A W atom (bonded to 5 Cl, and to N of the surface) of intact adsorbed WCl5 on clean (100) surface of TiN (surface coverage 0.86 nm⁻²) was studied in PBEsol ΔSCF on r2SCAN+rVV10 geometries (remark: its lab check passed, but had no case like this; its calibration, in a metal, may not carry over; about the mean of a spin-split line; less sure for a transition metal in a compound), where its W 4f7/2 binding energy (referenced to the Fermi level, calibrated to one measured line) equals 32.02 eV. Within r2SCAN ΔSCF on r2SCAN+rVV10 geometries, a surface W atom (bonded to H and 10 W, and to C of the adsorbate; level with the adsorbate-free surface's top heavy atom; one of 4 alike) beside the adsorbed product of the step AlMe2* → AlMe* + Me* (earlier: AlMe3 monomer dissociates at its bond to Me) on bare W(110) surface (surface coverage 0.88 nm⁻²) (remark: its lab check passed, but had no case like this; the product may have lower forms) is found to have a W 4f7/2 binding energy (referenced to the Fermi level, calibrated to one measured line) of 31.24 eV, a W 4f7/2 chemical shift referenced to the substrate's own W 4f7/2 line of -0.15 eV, a W 4f7/2 core-level shift excluding final-state screening, relative to the same line of the substrate of 0.02 eV and a final-state relaxation term in BE(W 4f7/2) − BE(substrate W 4f7/2) of -0.17 eV. A W atom (bonded to 2 O at 2.10 to 2.18 Å and 8 W at 2.66 to 3.21 Å; bonded to the added O; in the electrode's outer plane) at interstitial O (1.2 Å outside the electrode's outer plane) in a stack of W(110)/a-SiO2/W(110) MIM structure with 1.8 added oxygen atoms per nm² was studied in LAK ΔSCF on r2SCAN geometries (remark: atoms' shifts narrowly missed their lab check; one small model of the interface; the stack has a lower, rebuilt form), where its W 4f7/2 BE (vs. EF, calibrated to one measured line) equals 31.52 eV and its W 4f CLS vs. the average BE in the defect-free electrode interior equals 0.34 eV. Within HSE06 ΔSCF on r2SCAN+rVV10 geometries, a W atom (in Cl5W; bonded to 5 Cl, and to O of the surface) of reacted WCl6 (split into Cl5W (on O and Zr) and Cl (on Zr)) on bare m-ZrO2(-111) surface (surface coverage 0.75 nm⁻²) (remark: its lab check passed, but had no case like this; its calibration, in a metal, may not carry over; other products may be lower; less sure, as electrons probably drifted into a level that the hole pulls down; functionals disagree widely; less sure for a transition metal in a compound) is found to have a W 4f7/2 BE (vs. E_vac of the adsorbate-free surface, one-point calibration to experiment) of 41.83 eV. A W atom (bonded to 1 H at 1.87 Å, 2 O at 2.03 to 2.08 Å and 6 W at 2.72 to 3.27 Å; bonded to the added H; in the electrode's outer plane that the polarization points away from) at interstitial H (0.9 Å outside the electrode's outer plane that the polarization points away from) in a stack of W(001)/Hf0.5Zr0.5O2 (orthorhombic)/W(001) + 6.0 O/nm² was studied in r2SCAN ΔSCF (remark: atoms' shifts narrowly missed their lab check; one small model of the interface; the stack has a lower, rebuilt form), where its W 4f7/2 BE (vs. EF, calibrated to one measured line) equals 31.49 eV and its W 4f CLS vs. the average BE in the defect-free electrode interior equals 0.51 eV. Within r2SCAN ΔSCF, a W atom (bonded to 10 W at 2.65 to 3.15 Å and 1 Hf at 3.15 Å; 3.8 Å from the defect's centre; in the electrode's outer plane) at N on O's site (1.5 Å outside the electrode's outer plane) in a stack of W(110)/monoclinic HfO2(010)/W(110) stack (remark: atoms' shifts narrowly missed their lab check; one small model of the interface; atoms move off their sites) is found to have a W 4f7/2 BE (vs. EF, calibrated to one measured line) of 30.51 eV and a W 4f CLS vs. the average BE in the defect-free electrode interior of -0.51 eV. A W atom (bonded to 6 F, and to O of the surface) of intact adsorbed WF6 on bare m-HfO2(001) surface (surface coverage 0.95 nm⁻²) was studied in HSE06 ΔSCF on r2SCAN+rVV10 geometries (remark: its lab check passed, but had no case like this; the surface is metastable, as it has a lower form; its calibration, in a metal, may not carry over; at best metastable, as a reacted form is lower; a bond of the surface opens; less sure, as electrons probably drifted into a level that the hole pulls down; functionals disagree widely; less sure for a transition metal in a compound), where its W 4f7/2 BE (vs. E_vac of the adsorbate-free surface, one-point calibration to experiment) equals 43.85 eV. Within PBEsol ΔSCF on r2SCAN+rVV10 geometries, a W atom (in Cl4W; bonded to 4 Cl, and to 5 Co of the surface) of reacted WCl6 (split into Cl4W (on Co) and 2 × Cl (on Co)) on bare Co(0001) surface (surface coverage 1.19 nm⁻²) (remark: its lab check passed, but had no case like this; its calibration, in a metal, may not carry over; other products may be lower; about the mean of a spin-split line; less sure for a transition metal in a compound) is found to have a W 4f7/2 binding energy (referenced to the Fermi level, calibrated to one measured line) of 32.09 eV. Within RPBE ΔSCF on r2SCAN+rVV10 geometries, a W atom (in Cl4W; bonded to 4 Cl, and to 4 Pd of the surface) of the adsorbed product of the step WCl5 → WCl4* + Cl* on bare Pd(111) surface (surface coverage 0.95 nm⁻²) (remark: its lab check passed, but had no case like this; its calibration, in a metal, may not carry over; the product may have lower forms; less sure for a transition metal in a compound) is found to have a W 4f7/2 binding energy (referenced to the Fermi level, calibrated to one measured line) of 32.62 eV.